Calculated properties

Ag4Cu3Al (I4/mmm); LDA; density of states within about 0.2 eV of the Fermi level: 0.293 states/eV per atom